{"formula": "amorphous SiO2 with 4.1 OH per nm²", "case": "band of the O-C stretch of CH3 bonded to O (mixed with the Si-O stretch of O bonded to C and Si; the higher in wavenumber of 2 such; one mode per cell) at the reacting site after the step O-H* + SiPh(OMe)3 → O-SiPh(OMe)2* + MeOH, 1.5 nm² cell", "xc": "r2SCAN+rVV10", "remark": "one small patch, and a learned potential made the glass; the product may have lower forms", "average bond length for the stretching mode [Å]": 1.426, "longitudinal interatomic force constant (Cartesian IFC) of the bond [eV/Å²]": 20.6, "participation of the named motion in the band [%]": 69}